When NaCa3MgAlIr2O12 (I41/a, no. 88) is calculated with r²SCAN, the energy lowering from the most stable collinear to a non-collinear spin structure is 3.5 meV per magnetic atom, the energy gain of noncollinear order at fixed geometry is 3.9 meV per magnetic atom, the stabilisation energy of non-coplanar magnetic order with respect to the lowest-energy planar or collinear order is 0.0 meV per magnetic atom, the stabilization energy of the most stable spin configuration found, collinear or not, relative to the trial's own configuration is 31.7 meV per magnetic atom, the angle between moments on the nearest non-collinearly aligned neighbours is 142 deg and the net moment per magnetic atom from an unconstrained noncollinear calculation is 0.33 Bohr magnetons.
We ran r²SCAN on Mn4IrAl (Amm2, no. 38) and found that its energy lowering from the most stable collinear to a non-collinear spin structure is 45.6 meV per magnetic atom, its energy gain of noncollinear order at fixed geometry is 39.3 meV per magnetic atom, its stabilisation energy of non-coplanar magnetic order with respect to the lowest-energy planar or collinear order is 0.0 meV per magnetic atom, its stabilization energy of the most stable spin configuration found, collinear or not, relative to the trial's own configuration is 45.6 meV per magnetic atom, its angle between moments on the nearest non-collinearly aligned neighbours is 118 deg and its net moment per magnetic atom from an unconstrained noncollinear calculation is 0.56 Bohr magnetons.
When YFePdAs2 (P3m1, no. 156) is calculated with r²SCAN, the energy lowering from the most stable collinear to a non-collinear spin structure is 0.0 meV per magnetic atom, the energy gain of noncollinear order at fixed geometry is 0.0 meV per magnetic atom, the stabilisation energy of non-coplanar magnetic order with respect to the lowest-energy planar or collinear order is 0.0 meV per magnetic atom, the stabilization energy of the most stable spin configuration found, collinear or not, relative to the trial's own configuration is 0.0 meV per magnetic atom, the net moment per magnetic atom from an unconstrained noncollinear calculation is 0.00 Bohr magnetons and the net magnetization μ₀M with unconstrained spin directions is 0.00 T.
When Cu8W3MoTc4O24 (R-3, no. 148) is calculated with r²SCAN+U, the energy lowering from the most stable collinear to a non-collinear spin structure is 0.0 meV per magnetic atom, the energy gain of noncollinear order at fixed geometry is 0.7 meV per magnetic atom, the stabilisation energy of non-coplanar magnetic order with respect to the lowest-energy planar or collinear order is 0.0 meV per magnetic atom, the stabilization energy of the most stable spin configuration found, collinear or not, relative to the trial's own configuration is 5.5 meV per magnetic atom, the net moment per magnetic atom from an unconstrained noncollinear calculation is 0.00 Bohr magnetons and the net magnetization μ₀M with unconstrained spin directions is 0.00 T.
We ran r²SCAN on Mn4OsIr2Ga (I-4m2, no. 119) and found that its energy lowering from the most stable collinear to a non-collinear spin structure is 38.0 meV per magnetic atom, its energy gain of noncollinear order at fixed geometry is 36.9 meV per magnetic atom, its stabilisation energy of non-coplanar magnetic order with respect to the lowest-energy planar or collinear order is 0.0 meV per magnetic atom, its stabilization energy of the most stable spin configuration found, collinear or not, relative to the trial's own configuration is 38.0 meV per magnetic atom, its angle between moments on the nearest non-collinearly aligned neighbours is 100 deg and its net moment per magnetic atom from an unconstrained noncollinear calculation is 0.00 Bohr magnetons.
We ran r²SCAN+U on Mn3CrO6 (Ia-3) and found that its energy lowering from the most stable collinear to a non-collinear spin structure is 0.8 meV per magnetic atom, its energy gain of noncollinear order at fixed geometry is 0.0 meV per magnetic atom, its stabilization energy of the most stable spin configuration found, collinear or not, relative to the trial's own configuration is 0.8 meV per magnetic atom, its angle between moments on the nearest non-collinearly aligned neighbours is 35 deg, its net moment per magnetic atom from an unconstrained noncollinear calculation is 0.00 Bohr magnetons and its net magnetization μ₀M with unconstrained spin directions is 0.00 T.
When Mn2FeIr (P4/mmm) is calculated with r²SCAN, the energy lowering from the most stable collinear to a non-collinear spin structure is 47.0 meV per magnetic atom, the energy gain of noncollinear order at fixed geometry is 47.9 meV per magnetic atom, the stabilisation energy of non-coplanar magnetic order with respect to the lowest-energy planar or collinear order is 0.0 meV per magnetic atom, the stabilization energy of the most stable spin configuration found, collinear or not, relative to the trial's own configuration is 47.0 meV per magnetic atom, the angle between moments on the nearest non-collinearly aligned neighbours is 157 deg and the net moment per magnetic atom from an unconstrained noncollinear calculation is 0.45 Bohr magnetons.
We ran r²SCAN+rVV10 on K4NaBi11Fe12O38 (I-4m2, no. 119) and found that its energy lowering from the most stable collinear to a non-collinear spin structure is 7.8 meV per magnetic atom, its energy gain of noncollinear order at fixed geometry is 6.0 meV per magnetic atom, its stabilisation energy of non-coplanar magnetic order with respect to the lowest-energy planar or collinear order is 0.8 meV per magnetic atom, its stabilization energy of the most stable spin configuration found, collinear or not, relative to the trial's own configuration is 7.8 meV per magnetic atom, its angle between moments on the nearest non-collinearly aligned neighbours is 129 deg and its net moment per magnetic atom from an unconstrained noncollinear calculation is 0.00 Bohr magnetons.
We ran r²SCAN on Cs2Ag4CdFe6F26 (R-3m, no. 166) and found that its energy lowering from the most stable collinear to a non-collinear spin structure is 10.6 meV per magnetic atom, its energy gain of noncollinear order at fixed geometry is 11.6 meV per magnetic atom, its stabilisation energy of non-coplanar magnetic order with respect to the lowest-energy planar or collinear order is 0.0 meV per magnetic atom, its stabilization energy of the most stable spin configuration found, collinear or not, relative to the trial's own configuration is 11.0 meV per magnetic atom, its angle between moments on the nearest non-collinearly aligned neighbours is 120 deg and its net moment per magnetic atom from an unconstrained noncollinear calculation is 0.00 Bohr magnetons.
We ran r²SCAN+rVV10 on Bi4Fe2O9 (R3, no. 146) and found that its energy lowering from the most stable collinear to a non-collinear spin structure is 2.8 meV per magnetic atom, its energy gain of noncollinear order at fixed geometry is 5.7 meV per magnetic atom, its stabilization energy of the most stable spin configuration found, collinear or not, relative to the trial's own configuration is 2.8 meV per magnetic atom and its energy gain of the most stable spin configuration, collinear or otherwise, over ferromagnetic alignment is 266 meV per magnetic atom.
We ran r²SCAN+U on CaCu3Ni2W2O12 (Pn-3, no. 201) and found that its energy lowering from the most stable collinear to a non-collinear spin structure is 0.5 meV per magnetic atom, its energy gain of noncollinear order at fixed geometry is 0.5 meV per magnetic atom, its stabilisation energy of non-coplanar magnetic order with respect to the lowest-energy planar or collinear order is 0.0 meV per magnetic atom, its stabilization energy of the most stable spin configuration found, collinear or not, relative to the trial's own configuration is 0.5 meV per magnetic atom, its angle between moments on the nearest non-collinearly aligned neighbours is 55 deg and its net moment per magnetic atom from an unconstrained noncollinear calculation is 0.00 Bohr magnetons.
When LaFeSi (P-6m2) is calculated with r²SCAN, the energy lowering from the most stable collinear to a non-collinear spin structure is 0.0 meV per magnetic atom, the energy gain of noncollinear order at fixed geometry is 0.0 meV per magnetic atom, the stabilisation energy of non-coplanar magnetic order with respect to the lowest-energy planar or collinear order is 0.0 meV per magnetic atom, the stabilization energy of the most stable spin configuration found, collinear or not, relative to the trial's own configuration is 47.4 meV per magnetic atom, the net moment per magnetic atom from an unconstrained noncollinear calculation is 0.46 Bohr magnetons and the net magnetization μ₀M with unconstrained spin directions is 0.08 T.
We ran r²SCAN+U on Fe4Mo3O14 (I-42m) and found that its energy lowering from the most stable collinear to a non-collinear spin structure is 5.3 meV per magnetic atom, its energy gain of noncollinear order at fixed geometry is 8.1 meV per magnetic atom, its stabilisation energy of non-coplanar magnetic order with respect to the lowest-energy planar or collinear order is 0.0 meV per magnetic atom, its stabilization energy of the most stable spin configuration found, collinear or not, relative to the trial's own configuration is 5.3 meV per magnetic atom, its angle between moments on the nearest non-collinearly aligned neighbours is 107 deg and its net moment per magnetic atom from an unconstrained noncollinear calculation is 1.00 Bohr magnetons.
We ran r²SCAN+U on Ti5V14O24 (P-3m1) and found that its energy lowering from the most stable collinear to a non-collinear spin structure is 6.4 meV per magnetic atom, its energy gain of noncollinear order at fixed geometry is 12.4 meV per magnetic atom, its stabilisation energy of non-coplanar magnetic order with respect to the lowest-energy planar or collinear order is 2.7 meV per magnetic atom, its stabilization energy of the most stable spin configuration found, collinear or not, relative to the trial's own configuration is 6.4 meV per magnetic atom, its angle between moments on the nearest non-collinearly aligned neighbours is 126 deg and its net moment per magnetic atom from an unconstrained noncollinear calculation is 0.00 Bohr magnetons.
When MnIr2B (R3m) is calculated with r²SCAN, the energy lowering from the most stable collinear to a non-collinear spin structure is 0.0 meV per magnetic atom, the energy gain of noncollinear order at fixed geometry is 0.0 meV per magnetic atom, the stabilisation energy of non-coplanar magnetic order with respect to the lowest-energy planar or collinear order is 0.0 meV per magnetic atom, the stabilization energy of the most stable spin configuration found, collinear or not, relative to the trial's own configuration is 0.0 meV per magnetic atom, the net moment per magnetic atom from an unconstrained noncollinear calculation is 0.00 Bohr magnetons and the net magnetization μ₀M with unconstrained spin directions is 0.00 T.
When Fe3Rh7O15 (P63/mcm, no. 193) is calculated with r²SCAN+U, the energy lowering from the most stable collinear to a non-collinear spin structure is 19.9 meV per magnetic atom, the energy gain of noncollinear order at fixed geometry is 17.2 meV per magnetic atom, the stabilisation energy of non-coplanar magnetic order with respect to the lowest-energy planar or collinear order is 0.0 meV per magnetic atom, the stabilization energy of the most stable spin configuration found, collinear or not, relative to the trial's own configuration is 19.9 meV per magnetic atom, the angle between moments on the nearest non-collinearly aligned neighbours is 122 deg and the net moment per magnetic atom from an unconstrained noncollinear calculation is 0.00 Bohr magnetons.
When Mn3Pd (P63/mmc) is calculated with r²SCAN, the energy lowering from the most stable collinear to a non-collinear spin structure is 18.1 meV per magnetic atom, the energy gain of noncollinear order at fixed geometry is 18.8 meV per magnetic atom, the stabilisation energy of non-coplanar magnetic order with respect to the lowest-energy planar or collinear order is 0.0 meV per magnetic atom, the stabilization energy of the most stable spin configuration found, collinear or not, relative to the trial's own configuration is 18.1 meV per magnetic atom, the angle between moments on the nearest non-collinearly aligned neighbours is 120 deg and the net moment per magnetic atom from an unconstrained noncollinear calculation is 0.00 Bohr magnetons.
We ran r²SCAN on LiMgMn2Ge2 (P4mm) and found that its energy lowering from the most stable collinear to a non-collinear spin structure is 15.5 meV per magnetic atom, its energy gain of noncollinear order at fixed geometry is 20.8 meV per magnetic atom, its stabilisation energy of non-coplanar magnetic order with respect to the lowest-energy planar or collinear order is 0.0 meV per magnetic atom, its stabilization energy of the most stable spin configuration found, collinear or not, relative to the trial's own configuration is 15.5 meV per magnetic atom, its angle between moments on the nearest non-collinearly aligned neighbours is 115 deg and its net moment per magnetic atom from an unconstrained noncollinear calculation is 1.83 Bohr magnetons.
When MnNiAl (I4mm, no. 107) is calculated with r²SCAN, the energy lowering from the most stable collinear to a non-collinear spin structure is 16.7 meV per magnetic atom, the energy gain of noncollinear order at fixed geometry is 14.8 meV per magnetic atom, the stabilisation energy of non-coplanar magnetic order with respect to the lowest-energy planar or collinear order is 0.0 meV per magnetic atom, the stabilization energy of the most stable spin configuration found, collinear or not, relative to the trial's own configuration is 16.7 meV per magnetic atom, the angle between moments on the nearest non-collinearly aligned neighbours is 75 deg and the net moment per magnetic atom from an unconstrained noncollinear calculation is 0.00 Bohr magnetons.
We ran r²SCAN+U on Fe3WO6 (Pa-3, no. 205) and found that its energy lowering from the most stable collinear to a non-collinear spin structure is 0.8 meV per magnetic atom, its energy gain of noncollinear order at fixed geometry is 1.0 meV per magnetic atom, its stabilisation energy of non-coplanar magnetic order with respect to the lowest-energy planar or collinear order is 0.0 meV per magnetic atom, its stabilization energy of the most stable spin configuration found, collinear or not, relative to the trial's own configuration is 0.8 meV per magnetic atom, its angle between moments on the nearest non-collinearly aligned neighbours is 85 deg and its net moment per magnetic atom from an unconstrained noncollinear calculation is 0.00 Bohr magnetons.
We ran r²SCAN on ZnMn3O4 (I-42m, no. 121) and found that its energy lowering from the most stable collinear to a non-collinear spin structure is 18.0 meV per magnetic atom, its energy gain of noncollinear order at fixed geometry is 23.9 meV per magnetic atom, its stabilisation energy of non-coplanar magnetic order with respect to the lowest-energy planar or collinear order is 0.0 meV per magnetic atom, its stabilization energy of the most stable spin configuration found, collinear or not, relative to the trial's own configuration is 18.0 meV per magnetic atom, its angle between moments on the nearest non-collinearly aligned neighbours is 120 deg and its net moment per magnetic atom from an unconstrained noncollinear calculation is 0.00 Bohr magnetons.
We ran r²SCAN on Mn4SiB2 (Cmmm) and found that its energy lowering from the most stable collinear to a non-collinear spin structure is 0.0 meV per magnetic atom, its energy gain of noncollinear order at fixed geometry is 0.0 meV per magnetic atom, its stabilisation energy of non-coplanar magnetic order with respect to the lowest-energy planar or collinear order is 0.0 meV per magnetic atom, its stabilization energy of the most stable spin configuration found, collinear or not, relative to the trial's own configuration is 0.0 meV per magnetic atom, its net moment per magnetic atom from an unconstrained noncollinear calculation is 0.00 Bohr magnetons and its net magnetization μ₀M with unconstrained spin directions is 0.00 T.
We ran r²SCAN on MgFe2O4 (I-43d) and found that its energy lowering from the most stable collinear to a non-collinear spin structure is 29.9 meV per magnetic atom, its energy gain of noncollinear order at fixed geometry is 36.4 meV per magnetic atom, its stabilisation energy of non-coplanar magnetic order with respect to the lowest-energy planar or collinear order is 1.0 meV per magnetic atom, its stabilization energy of the most stable spin configuration found, collinear or not, relative to the trial's own configuration is 31.8 meV per magnetic atom, its angle between moments on the nearest non-collinearly aligned neighbours is 120 deg and its net moment per magnetic atom from an unconstrained noncollinear calculation is 0.00 Bohr magnetons.
We ran r²SCAN on Mn3Pt (P-4m2, no. 115) and found that its energy lowering from the most stable collinear to a non-collinear spin structure is 2.9 meV per magnetic atom, its energy gain of noncollinear order at fixed geometry is 5.0 meV per magnetic atom, its stabilisation energy of non-coplanar magnetic order with respect to the lowest-energy planar or collinear order is 0.0 meV per magnetic atom, its stabilization energy of the most stable spin configuration found, collinear or not, relative to the trial's own configuration is 33.3 meV per magnetic atom, its angle between moments on the nearest non-collinearly aligned neighbours is 135 deg and its net moment per magnetic atom from an unconstrained noncollinear calculation is 0.00 Bohr magnetons.